DFT results

r2SCAN+rVV10 gives ScZrCo2 [Fm-3m] (partner: MgO(001)) an adhesion energy per unit area on MgO(001) at the r²SCAN+rVV10 level of 1.38 J/m².
r2SCAN+rVV10 predicts that Ta2Be [I4/mcm] (partner: MgO(001)) has an adhesion energy per unit area on MgO(001) at the r²SCAN+rVV10 level of 1.84 J/m² and an adhesion-to-cohesion ratio for contact with MgO(001) at the r²SCAN-rVV10 level of 0.27.
r2SCAN+rVV10 gives HgTh6Te5 [P4/mmm] (partner: MgO(001), face: (0 0 1)) an adhesion energy per unit area on MgO(001) at the r²SCAN+rVV10 level of 0.25 J/m² and an adhesion-to-cohesion ratio for contact with MgO(001) at the r²SCAN-rVV10 level of 0.12.
r2SCAN+rVV10 predicts that CaTi3N4 [R-3m] (partner: MgO(001)) has an adhesion energy per unit area on MgO(001) at the r²SCAN+rVV10 level of 2.07 J/m².
r2SCAN+rVV10 predicts that PaTe [Pm-3m] (partner: MgO(001)) has an adhesion energy per unit area on MgO(001) at the r²SCAN+rVV10 level of 0.64 J/m², an adhesion-to-cohesion ratio for contact with MgO(001) at the r²SCAN-rVV10 level of 0.33 and a γ_int with MgO(001) (r2SCAN+rVV10) of 1.59 J/m².
r2SCAN+rVV10 predicts that Ti5SnN2 [Cmmm] (partner: MgO(001)) has an adhesion energy per unit area on MgO(001) at the r²SCAN+rVV10 level of 2.29 J/m² and an adhesion-to-cohesion ratio for contact with MgO(001) at the r²SCAN-rVV10 level of 0.67.